DFT results

tetragonal PbTiO₃(001) film (space group P4mm) between two short-circuited RuO₂-terminated SrRuO₃(001) electrodes, 17 cation planes thick, ending in PbO, cubic perovskite SrRuO3 strained to fit the film, abrupt single-domain model, with Ba in place of all the outermost cations at its top interface | TASK on r2SCAN+rVV10 geometries (remark: not checked against measurements; carriers spilled into the film in r2SCAN+rVV10, so barriers and fields reflect a pinned band edge, not the interface; sensitive to spin; a band edge is near the Fermi level in r2SCAN+rVV10, so carriers may spill into the film) | difference in electron barrier height averaged over both contacts (upward minus downward polarisation) -0.49 eV